Calculated properties

When Ti8Si2C3N (Cm) is calculated with HSE06 hybrid DFT, the electronic DOS in a window of about ±0.4 eV centered on the Fermi energy is 0.322 states/eV per atom. When TaNbAl6 (P4/mmm) is calculated with HSE06 hybrid DFT, the electronic DOS in a window of about ±0.4 eV centered on the Fermi energy is 0.116 states/eV per atom.